Computed values

## Mo(110)-(2×1) with 0.5 ML of O in threefold hollow sites, surface Mo atom (bonded to 2 O, H and 10 Mo; 1.1 Å below the adsorbate-free surface's top heavy atom; one of 3 alike) beside reacted trisilylamine (split into H6NSi3 (on Mo and O) and 3 × H (on Mo)), at a coverage of 0.89/nm²
r2SCAN+rVV10 results
remark: other products may be lower
shortest Mo–O bond length: 2.01 Å
max. Mo-O bond distance: 2.06 Å
bond distance R(Mo–H): 2.06 Å
Mo-Mo bond length (min): 2.61 Å
longest Mo-Mo bond distance: 3.22 Å